Calculated properties

In2PAs [P-4m2, no. 115], +1% (110) biaxial strain
functional: DFT (PBE)
softest optical mode frequency at q = 0 (negative if unstable): 56.69 cm^-1

PbCd2Te3 [Imm2, no. 44]
functional: SevenNet-l3i5 (machine-learned potential)
softest optical mode frequency at q = 0 (negative if unstable): 13.84 cm^-1